Calculated properties

Crystal  Functional  Remark  Closest Cu contact distance at the base of the step [Å]  q_Bader at the step foot [e]  Absolute Hirshfeld spin moment at the foot of the step [μB]
a single Zr adatom at an A step (with a square microfacet) of Cu(111)  r2SCAN+rVV10  the adatom is metastable, as it's lower once it enters or rearranges the surface  2.54  1.31  0.00